crystal & case & theory & remark & solute binding energy relative to a substitutional site in bulk Ir, negative if bound [eV] \\
\hline
Hf solute atom at the [1-10]-axis Σ11 symmetric tilt CSL boundary on the (113) plane of fcc Ir & solute on the Ir site 1.3 Å away from the interface plane, boundary area of 0.86 nm² per solute atom & r2SCAN & this method missed its lab check & -0.08 \\